Simulation summary

We ran transition-state theory with Eckart tunneling on PW6B95-D3(BJ)//ωB97X-D3(BJ) on the gas-phase oxidative addition CuCp + Si2H6 → Cu(SiH3)2Cp (remark: the same calculation in ωB97M-V missed its lab check on rates; in ωB97M-V at 300 °C it's limited by collisions, so only an upper bound; overstated, as the saddle lies below the reactants; may be far slower at low pressure) and found that its log10(k∞/cm³ molecule⁻¹ s⁻¹) at 100 °C is -9.5, its log10(k∞/cm³ molecule⁻¹ s⁻¹) at 200 °C is -9.4, its log10(k∞/cm³ molecule⁻¹ s⁻¹) at 300 °C is -9.4 and its log10(k∞/cm³ molecule⁻¹ s⁻¹) at 400 °C is -9.3.
We ran r2SCAN on an In atom (neighbours O at 2.11, 2.17, 2.17, 2.18 and 2.21 Å; nearest metal Ga at 3.11 Å; 2.64 Å from the defect) at an O vacancy holding one H (charge 0; as H on metal; the missing O was bonded to 3 In and 1 Zn; nearest metals Ga at 1.7 Å, In at 1.8 Å, In at 2.3 Å, Zn at 2.9 Å and In at 3.6 Å) in non-crystalline In–Ga–Zn oxide with [In]:[Ga]:[Zn] = 2:1:1 (remark: not checked against measurements; a learned potential made the glass; this method's Ga and In couplings were 30 to 70% too small in two measured radicals; the isotropic part lacks core polarization; this form is never the stable one in HSE06) and found that its isotropic part of the ¹¹⁵In hyperfine tensor is 135 MHz, its ¹¹⁵In HFCC (smallest-magnitude principal component) is 131 MHz, its middle eigenvalue of the In-115 hyperfine matrix (ordered by magnitude) is 131 MHz and its ¹¹⁵In hyperfine interaction along the principal axis of strongest coupling is 143 MHz.
When cleavage of free SeOBr⁺ into SeO and Br with the charge retained on the Br fragment is calculated with ωB97M-V//ωB97X-D3(BJ) (remark: not checked against measurements), the dissociation energy (T = 0 K) is 4.00 eV.
We ran PBEsol + Boltzmann transport with a constant relaxation time on YCo2Si2 [I4/mmm] (r2SCAN structure) (remark: the same calculation in r2SCAN missed its lab check on Hall coefficients for a constant mean free path; a component's sign depends on the scattering that is assumed) and found that its initial slope dρ_H/dB of the ordinary Hall resistivity for B ∥ a at 295 K (negative if electron-like) is 4.64 ×10⁻¹⁰ m³/C, its low-field ordinary Hall coefficient RH at 295 K for B ∥ c is 3.69 ×10⁻¹⁰ m³/C and its ordinary Hall coefficient R0 in the weak-field limit at 295 K, averaged over directions (negative for electron-like carriers) is 4.32 ×10⁻¹⁰ m³/C.
We ran HSE06 on a substitutional vanadium atom in diamond cubic Si (net spin 1 μB at charge 0 and 2 μB at charge -1) (remark: the spin is unsure; such values missed their lab check) and found that its free-to-bound emission linewidth at 0 K (electron capture in charge state 0) is 0.07 eV and its emission linewidth at 0 K for hole capture by the -1 charge state is 0.07 eV.
When the reaction WF6 → WF5* + F* (dissociative adsorption) on O(2×1)/Mo(110) (θ = 0.50 ML, threefold hollow) (1.12 nm² cell) is calculated with rev-vdW-DF2//r²SCAN+rVV10 (remark: not checked against measurements), the pre-reaction adsorption energy, negative when bound is -0.41 eV and the reaction energy relative to the separated reactants, product at the best site found is -1.01 eV.
We ran RPBE//rev-vdW-DF2 on the reaction NiCp2(g) + 6 SiH2Cl2(g) → NiSi2(s) + 2 CpH(g) + 4 SiHCl3(g) + 3 H2(g) (remark: this method missed its lab check, putting depositions too far uphill) and found that its electronic contribution to the reaction energy is -1.93 eV, its thermodynamic driving force as ΔG of reaction at 200 °C, each gas at 1 bar is -2.74 eV, its thermodynamic driving force as ΔG of reaction at 300 °C, each gas at 1 bar is -2.90 eV and its thermodynamic driving force as ΔG of reaction at 400 °C, each gas at 1 bar is -3.07 eV.
When the band of the antisymmetric N-H stretch of weakly hydrogen-bonded NH2 bonded to Si (7 modes per cell) at the reacting site before the step N-H* + HfCl4 → N-HfCl3* + HCl on α-cristobalite SiO2(101) surface with 4.9 NH2/nm² (1.6 nm² cell) is calculated with r²SCAN+rVV10 (remark: such values missed their lab check in r2SCAN+rVV10; one of several forms of this termination; rough for a hydrogen-bonded group), the anharmonic wavenumber estimated from a Morse potential is 3434 1/cm.
We ran PBEsol on S at the N position in hexagonal GaN (charge +1) and found that its d_S–Ga (3 nearest Ga) is 2.23 Å, its S–Ga stretching force constant for the 3 nearest Ga neighbors is 8.3 eV/Å², its interatomic distance r(S–Ga) to the 4th closest Ga atom is 2.26 Å and its k_stretch(S–Ga) for the 4th nearest Ga is 7.1 eV/Å².
We ran HSE06 on r²SCAN+rVV10 geometries on barium-doped Hf0.5Zr0.5O2, antipolar orthorhombic phase (Pbca), 6.25% of cation sites doped, 3.12% of oxygen sites vacant as compensation (stress-free, one quasi-random Hf15Zr15Ba2O62 cell) (remark: not checked against measurements) and found that its highest occupied electronic level measured from that of the polar Pca2_1 structure, with energies lined up at the anions is -0.11 eV and its conduction band minimum relative to that of the polar Pca21 phase (aligned at the anions) is 0.07 eV.
We ran ωB97M(2)//PBE0-D3(BJ) on the gas-phase reaction Ti(OMe)4 + HF → TiF(OMe)3 + MeOH (remark: not checked against measurements) and found that its heat of reaction at 298 K (ΔH, negative if exothermic) is -46.3 kJ/mol.
We ran ωB97X-D3(BJ) on gaseous YBr3 (name: yttrium tribromide) and found that its Y–Br interatomic distance (central atom to ligand) is 2.573 Å and its Br-Y-Br bond angle is 120 °.
When rocksalt-structured AlN with 8.33% of its cation sites taken by B and 8.33% by Lu (stress-free, one quasi-random Al40B4Lu4N48 cell) is calculated with r2SCAN (remark: the same calculation in HSE06 missed its lab check), the calculated Eg (counting any defect levels) is 3.80 eV.
When an O atom (bonded to 1 In, 2 Ga and 1 Zn; 2.31 Å from the defect) at interstitial H (charge -1; as H on metal; nearest metals Ga at 1.8 Å, In at 1.8 Å, Zn at 2.5 Å, In at 2.8 Å and Ga at 2.8 Å) in amorphous In-Ga-Zn oxide (In:Ga:Zn = 4:2:3) is calculated with r2SCAN (remark: not checked against measurements; a learned potential made the glass; usually not the lowest form at this charge; without the cell's charged background, about 0.2 eV higher per unit of positive charge; with the core hole its sign may differ), the O 1s XPS binding energy shift (initial-state approximation) referenced to the mean of all O sites in the defect-free film is 0.15 eV and the O 1s BE shift (initial state only, same atom, defective minus pristine) is -0.21 eV.
When scission of surface-bound CHCCH into surface-bound CHC and CH on the Ni/Si termination of NiSi(111) is calculated with RPBE//rev-vdW-DF2 (remark: not checked against measurements), the reaction energy with each species adsorbed separately is 0.68 eV.
We ran r2SCAN on an O atom (bonded to 2 Ga and 1 Zn; 3.20 Å from the defect) at interstitial H (charge +1; as a hydroxyl; nearest metals Ga at 2.3 Å, Ga at 2.4 Å, Zn at 2.4 Å, Ga at 2.7 Å and Ga at 2.8 Å) in gallium zinc oxide (amorphous, 5 Ga per 1 Zn) (remark: such values missed their lab check; a learned potential made the glass) and found that its C_Q(¹⁷O) is 5.55 MHz and its ηQ is 0.75.
We ran rev-vdW-DF2 on the surface reaction CoCl2_ads → CoCl_ads + Cl_ads on CoAl(110), Al/Co termination (remark: this method puts whole depositions too far uphill; the program warned about an electronic state) and found that its reaction energy with each species adsorbed separately is -0.54 eV.
We ran rev-vdW-DF2 on solid C11H23ClGeN2 (SMILES CC(C)[N]1C(C(C)(C)C)=[N+](C(C)C)[Ge-]1[Cl]) (molecular crystal, space group C2/c, 4 formula units per primitive cell, an ordered model of a disordered crystal) and found that its density is 1.371 g/cm³ and its length of the crystallographic unique axis is 8.382 Å.
When a regular Hf-O bond near the interface of orthorhombic Hf0.5Zr0.5O2(100) on amorphous SiO2 (0.2 Å into the orthorhombic Hf0.5Zr0.5O2 from interface 1, total charge 0, reaction: Hf-O + H2 → Hf-H + H-O) is calculated with r2SCAN (remark: one path at one site in one model; not checked against measurements), the barrier for the forward reaction is 2.43 eV, the Ea,rev is 1.93 eV and the reaction energy ΔEr (EFS − EIS) is 0.50 eV.
We ran HSE06 on r²SCAN geometries on an O atom (bonded to 4 In; 2.53 Å from the defect) at an O vacancy holding one H (charge -1; as H on metal; the missing O was bonded to 3 In; nearest metals In at 1.4 Å, In at 1.9 Å, In at 2.3 Å, In at 3.1 Å and In at 3.8 Å) in amorphous In2O3 (remark: such values missed their lab check; a learned potential made the glass; metals trap two of the electrons, and in HSE06 such forms are almost never as stable as charge +1) and found that its C_Q(¹⁷O) is 0.74 MHz.
We ran HSE06-D3(BJ)//r²SCAN+rVV10 on the etch step CCl4(g) → CCl3 (near the surface, with no covalent bond to it) + Cl (on 1 Si), where the CCl3 is held as a cation (CCl4 breaking its C-Cl bond) on uncovered (0001) surface of beta-phase Si3N4 (1.50 nm² cell) (remark: the surface is metastable, as it has a lower form) and found that its calculated thin-slab energy gap before the reaction step, taking surface states into account is 3.77 eV, its highest occupied level of the slab relative to the vacuum level before reaction is -6.76 eV and its slab conduction band minimum (CBM) including surface states, relative to vacuum, before reaction is -2.99 eV.
We ran r²SCAN with semicore states on an In atom (bonded to 5 O at 2.05 to 2.24 Å) (the higher in coupling of 2 such) in indium gallium oxide (amorphous, 3 In per 1 Ga) (defect-free, quenched sample 3) (remark: such values missed their lab check, which had only other elements; a learned potential made the glass) and found that its quadrupole coupling constant C_Q of ¹¹⁵In is 349 MHz.
We ran rev-vdW-DF2 on a Ti(C2H4)F3 adsorbate on γ-phase TiAl(110) with Al termination and found that its longest Ti-F bond length in the adsorbate is 2.05 Å.
We ran HSE06 (relaxed in HSE06) on the fluorine-on-oxygen substitutional defect in amorphous indium-gallium-zinc oxide (In:Ga:Zn molar ratio of 5:1:3) (at an O site originally bonded to Zn at 1.90 Å, Zn at 2.10 Å, In at 2.11 Å, In at 2.15 Å, Fermi level at the conduction band minimum, against ½F2 and ½O2) (remark: a learned potential made the glass; not checked against measurements; one site in one model) and found that its E^f (q = +1) is -1.20 eV and its E^f (q = -1) is 1.53 eV.
When Ir(211): C2H2* → 2 CH* is calculated with optB88-vdW//rev-vdW-DF2 (remark: not checked against measurements), the reaction energy with each species adsorbed separately is -0.19 eV.
We ran r²SCAN + T-matrix and Boltzmann transport on N at the P position in ZB InP (neutral) (remark: this method missed its lab check) and found that its lattice thermal conductivity at 300 K for a defect concentration of 1 × 10¹⁷ cm⁻³ is 64.2 W m-1 K-1, its phonon heat conductivity for 1 × 10¹⁸ defects per cubic centimetre at 300 K is 63.7 W m-1 K-1, its lattice heat conductivity for 1 × 10¹⁹ defects per cubic centimeter at 300 K is 59.7 W m-1 K-1, its κL at 300 K with 1 × 10²⁰ defects/cm³ is 41.3 W m-1 K-1 and its κ_lat(300 K) at a defect concentration of 1×10²¹ cm⁻³ is 20.0 W m-1 K-1.
When the aqueous cleavage of the Ge-Cl bond of Ge(OH)3-Cl by water (3 further explicit waters, in pure water, associative path) is calculated with ωB97M-V/SMD//B3LYP-D4 (remark: this method missed its lab check), the electronic energy ΔE of the product complex referenced to the free reactants is -42.9 kJ/mol.
We ran HSE06 on r²SCAN+rVV10 geometries on polar o-ZrO2 with 6.25% of the cations replaced by Y and 1.56% of the O sites left vacant as compensation ((001) film at +2% biaxial strain, one quasi-random Zr30Y2O63 cell, lowest unconstrained path found for polarization reversal in 32 formula units) (remark: not checked against measurements; the path passes a structure below both polar states) and found that its activation barrier for ferroelectric switching is 1.1 meV per formula unit.
When gaseous H3PO3 (name: phosphonic acid) is calculated with PBE0-D3(BJ)//ωB97X-D3(BJ) (remark: not checked against measurements), the adiabatic ionization energy is 10.51 eV.
When vacancy-mediated Mo diffusion in Ru [P63/mmc, #194] (on Ru's site, paired with a vacancy of Ru) is calculated with r2SCAN, the Bader charge of Mo in the lowest-energy configuration is 0.83 e, the local magnetic moment on Mo in the most stable configuration is 0.0 μ_B, the ΔV_rel (ground state) is -2.4 Å3 and the minimum Mo-Ru distance in the ground state is 2.62 Å.
When monoclinic (P21/c) ZrO2 with Gd on 12.5% of the cation sites and compensating vacancies on 3.12% of the O sites (stress-free, one quasi-random Zr28Gd4O62 cell) is calculated with HSE06 on r²SCAN+rVV10 geometries (remark: not checked against measurements; a more distorted form of the stress-free polar phase is lower), the energy difference from the polar Pca2_1 phase, E − E(Pca2_1) is -48.6 meV per formula unit.
We ran rev-vdW-DF2//r²SCAN+rVV10 on MoO2Cl2 adsorbed on a full inhibitor layer of ethanethiol (bound by EtSH → C2H5S* + ½ H2; 5.0 per nm²) on clean (100) surface of TiN (1.78 nm² cell) (remark: not checked against measurements) and found that its molecular adsorption energy (negative if bound) is -0.24 eV.